First-principles data

Q: What does r2SCAN meta-GGA give for Mg₂ScNi₃ (P4/mmm)?
A: The lowest optical phonon frequency at Γ (imaginary shown as negative) is 116.8 cm^-1.

Q: What does r2SCAN meta-GGA give for cubic ReO3 (Pm-3m)?
A: The unit-cell edge length a is 3.747 Å, the crystallographic density D_x is 7.394 g/cm3, the avg. NN distance r_NN is 1.873 Å, the minimum first-shell distance around Re is 1.873 Å and the distance from rhenium to the furthest atom in its first coordination sphere is 1.873 Å.
Experiment gives it a = 3.752 Å (ReO3 type) and a density of 7.38 g/cm³ (D0_9).